Ti4AlC2S (P-6m2), neutral Ti monovacancy (site 1 of 2), 32-atom supercell, referenced to the pure elements by HSE (remark: doubtful: it includes the strain energy of another functional's geometry) → energy of formation 5.01 eV
TaMo4 (I4/mmm), neutral Ta monovacancy, tantalum-rich, 25 atoms/cell by r²SCAN → energy of formation 4.72 eV
Cs2Cu2SSe (Amm2), neutral Cu on the S site, 36-atom supercell, referenced to the pure elements by r2SCAN+rVV10 → energy of formation 5.14 eV
Ag2AlTe3 (Cc), neutral Ag on the Al site, 36-atom supercell, referenced to the pure elements by HSE (remark: doubtful: it includes the strain energy of another functional's geometry) → energy of formation 2.34 eV
Rh3CuAl4 (Pmmm), neutral Al monovacancy (next to 4 Cu and 4 Rh), 32-atom supercell, referenced to the pure elements by BEEF-vdW → energy of formation 1.98 eV
Ge3Si (Pm), neutral Si monovacancy (site 4 of 4), silicon-rich, 64 atoms/cell by r2SCAN+rVV10 (remark: doubtful) → energy of formation 3.00 eV
Ti2TaB6 (P-31m), neutral H interstitial, 27-atom supercell, referenced to the pure elements by PET-OMat-S (machine-learned potential) → energy of formation 1.84 eV
MgLa2YCo (P4/mmm), neutral Y monovacancy, 30-atom supercell, referenced to the pure elements by r²SCAN (remark: doubtful) → energy of formation 2.03 eV